We ran DFT-PBEsol on orthorhombic Ta₂F (tantalum fluoride) [#69] and found that its mean density of states in a window of roughly ±0.4 eV centred on EF is 0.659 states/eV per atom. When a Mg dopant on a Sc site (site 5 of 5) in trigonal InSc₅N₅Sb [#156] (1 in 15) is calculated with DFT-PBEsol, the mean density of states in a window of roughly ±0.4 eV centred on EF is 0.166 states/eV per atom. We ran RPBE on a neutral C vacancy in hexagonal YbC₆ (ytterbium carbide) [#194] (56-atom cell) and found that its mean density of states in a window of roughly ±0.4 eV centred on EF is 0.205 states/eV per atom. We ran DFT-PBEsol on monoclinic Ni₂PSbS₂ [#4] and found that its mean density of states in a window of roughly ±0.4 eV centred on EF is 0.501 states/eV per atom. When B2 RuAl is calculated with DFT-PBEsol, the mean density of states in a window of roughly ±0.4 eV centred on EF is 0.712 states/eV per atom. When hexagonal W-Rh compound WRh₃ [#194] (under +1% of biaxial strain in the (0001) plane) is calculated with PW91, the mean density of states in a window of roughly ±0.4 eV centred on EF is 0.735 states/eV per atom. When a C dopant on a N site in monoclinic B₂NAs [#12] (12.5% C) is calculated with DFT-r2SCAN, the mean density of states in a window of roughly ±0.4 eV centred on EF is 0.143 states/eV per atom. When RhRu3 [P-6m2] is calculated with LAK, the mean density of states in a window of roughly ±0.4 eV centred on EF is 0.858 states/eV per atom.